* [Ru(C<sub>3</sub>H<sub>4</sub>N<sub>2</sub>)(OH)(H<sub>2</sub>O)<sub>4</sub>]+ (solvent: water), octahedral, singlet, ligand bound by 1 ring N, protonated at ring N; ligand, in any protonation state: imidazole: ωB97M-V/SMD//B3LYP-D4 with no outer waters IAO partial charge of Ru 0.86 e, intrinsic atomic orbital charge on the imidazole ligand 0.24 e, mean q<sub>IAO</sub> per H₂O ligand 0.15 e, sum of IAO atomic charges over the OH ligand -0.68 e, intrinsic atomic orbital (IAO) charge of the most positive hydrogen 0.431 e